With DFT (r2SCAN), we obtain for cleavage through a sheet of Ga on Ru sites in the (0001) plane of Ru (P63/mmc) (3.95 Ga per nm² or 1 per 4 primitive cells of the plane, neutral cell, cut between atomic planes 2.13 Å apart) (remark: not checked against measurements; r2SCAN probably overstates the clean faces' magnetism) a change in the work of rigid separation from the pure host value, per gallium atom of -1.43 eV, an ideal cleavage strength (rigid separation) of 34.1 GPa and a peak traction change Δσ_max/σ_max,0 relative to the pure crystal of -13.9 %.